Computed values

| Formula | System | Method | Remark | ¹⁷O quadrupole coupling constant (C_Q) [MHz] |
|---|---|---|---|---|
| low-density non-crystalline InGaZnO4 (mass density 4.75 g/cm³) | O atom (bonded to 1 In, 1 Ga and 1 Zn; 2.50 Å from the defect) at an O vacancy (charge 0; the missing O was bonded to 1 In and 2 Ga; nearest metals In at 1.6 Å, Ga at 1.6 Å, Ga at 2.5 Å, Ga at 3.3 Å and Ga at 3.6 Å) | LAK on r²SCAN geometries | such values missed their lab check; a learned potential made the glass; includes a lasting rearrangement of the glass | 5.17 |